Simulation summary

## amorphous InGaZnO4 of low density (5.24 g/cm³), O atom (bonded to 1 Ga and 3 Zn; 3.57 Å from the defect) at an O vacancy (charge +2; the missing O was bonded to 2 In and 2 Zn; nearest metals Zn at 2.3 Å, In at 2.5 Å, Zn at 3.1 Å, Ga at 3.3 Å and In at 3.3 Å)
HSE06 on r2SCAN geometries results
remark: such values missed their lab check; a learned potential made the glass
quadrupole coupling C_Q of ¹⁷O: -3.60 MHz

## amorphous SiO2 film surface with an areal OH density of 4.1/nm², reaction [C4H10O2Si]H* + HfCp(NMe2)3 → [C4H10O2Si]Hf(C5H5)(NMe2)2* + HNMe2 (HfCp(NMe2)3 = (cyclopentadienyl)tris(dimethylamido)hafnium) at a full inhibitor layer of butyltrihydroxysilane (bound by Si(nBu)(OH)3 + H* → SiC4H11O2* + H2O; 2.8 per nm²), 1.45 nm² cell
ωB97M-V//r2SCAN+rVV10 results
remark: not checked against measurements; one patch of a glass that a learned potential made; the slab has a lower form
reaction energy (from the separated reactants to the adsorbed products): -2.02 eV
reaction energy (from the separated reactants to the separated products): -1.41 eV